Computed values

At the PBEsol+DMFT level, tetragonal FeGeOS (P4/nmm, no. 129) shows a calculated band-gap energy of 0.0 eV.
According to HSE06, CaInSn (P63/mmc) (at 1.5 GPa) has a calculated band-gap energy of 0.0 eV.
According to optB88-vdW, hexagonal Hf3Pt2NiAl3 (P-62m, no. 189) has a calculated band-gap energy of 0.0 eV.
At the PBEsol+SOC level, tetragonal AlMo (I4_1/amd, no. 141) shows a calculated band-gap energy of 0.0 eV.
According to GW (G₀W₀@r2SCAN), rhombohedral MgBe4SSe4 (R3m, no. 160) (ε_biax = +1% in the (10-10) plane) has a calculated band-gap energy of 3.4 eV.
At the vdW-DF level, Cs2PtF6 (Fm-3m) shows a calculated band-gap energy of 2.6 eV.
According to r2SCAN, tetragonal Ta3MoC4 (I4/mmm, no. 139) has a calculated band-gap energy of 0.0 eV.
According to HISS, urea phase IV (CH4N2O) (P = 0.5 GPa) has a calculated band-gap energy of 7.9 eV.
At the HSE06 level, orthorhombic Ag3SiTe4 (Pmn2_1, no. 31) shows a calculated band-gap energy of 0.0 eV.
At the r2SCAN level, RuPN (P21/c) shows a calculated band-gap energy of 0.0 eV.
At the PBEsol level, monoclinic CsRbPdSe2 (C2/m, no. 12) (C2/m ordered phase, 71% dissimilar pairs) shows a calculated band-gap energy of 0.8 eV.
At the r2SCAN level, tetragonal AgGa2PSe2 (I-4m2, no. 119) (ε_biax = -0.5% in the (001) plane) shows a calculated band-gap energy of 0.8 eV.
According to r2SCAN+SOC, Co4PdNi (P-6m2) has a calculated band-gap energy of 0.0 eV.
At the HSE12+SOC level, triclinic BiSe2 (P-1, no. 2) (P = 1 GPa) shows a calculated band-gap energy of 0.4 eV.
At the HSE06 level, tetragonal Ca2HfTiO6 (P4/mcc, no. 124) shows a calculated band-gap energy of 4.5 eV.
According to r2SCAN, monoclinic Al7Mn2 (C2/m, no. 12) has a calculated band-gap energy of 0.0 eV.
According to r2SCAN, cubic Nb6NiCu (Pm-3, no. 200) has a calculated band-gap energy of 0.0 eV.
At the MN15-L level, Sb2Sc2Se3Te3 (R3m) (-1.5% biaxial strain in the (0001) plane) shows a calculated band-gap energy of 0.4 eV.
At the AM05 level, Mg3Hg2SeTe4 (R3m) (+1% biaxial strain in the (0001) plane) shows a calculated band-gap energy of 0.6 eV.
At the vdW-DF-C09 level, tetragonal ZrSnSe2S2 (P-4, no. 81) (remark: doubtful: it relaxed to a cell whose proportions differ from the given one's by over 8%) shows a calculated band-gap energy of 0.8 eV.
According to LDA, tetragonal Fe2Ru9Cu (P4/mmm, no. 123) has a calculated band-gap energy of 0.0 eV.
According to LDA, monoclinic Cs2Ba2STe2 (C2/m, no. 12) has a calculated band-gap energy of 1.8 eV.
At the RS-DDH level, spinel ZnGa2O4 (Fd-3m) shows a calculated band-gap energy of 4.9 eV.
At the HSE06 level, monoclinic Y6P2SbAs3 (Cm, no. 8) shows a calculated band-gap energy of 0.0 eV.
At the DD-PBE0 level, andalusite (Al2SiO5) shows a calculated band-gap energy of 8.7 eV. In the lab, it shows a band gap of 9.2 eV (andalusite, 300 K, normal-incidence specular reflectance).
At the rev-vdW-DF2+SOC level, L10 NiFe (P4/mmm, no. 123) (shear strain of +3.38% between the [100] and [001] directions) shows a calculated band-gap energy of 0.0 eV.
According to HSE06, trigonal SrSiVBiO8 (P3, no. 143) has a calculated band-gap energy of 2.8 eV.
At the LDA level, rhombohedral LiIrGe2O6 (R3, no. 146) shows a calculated band-gap energy of 0.2 eV.
According to B1WC, monoclinic BaSrLaTaO6 (Cm, no. 8) has a calculated band-gap energy of 5.1 eV.
According to vdW-DF3-opt2, orthorhombic Zr2TiPt4Si4 (Immm, no. 71) has a calculated band-gap energy of 0.0 eV.
According to HSE06, monoclinic Li2CdSiSe3Te (Cm, no. 8) (P = 0.5 GPa) has a calculated band-gap energy of 2.4 eV.
According to r2SCAN, orthorhombic BaIr2Ga5 (Immm, no. 71) (shear strain of +4.5% between the [001] and [100] directions) has a calculated band-gap energy of 0.0 eV.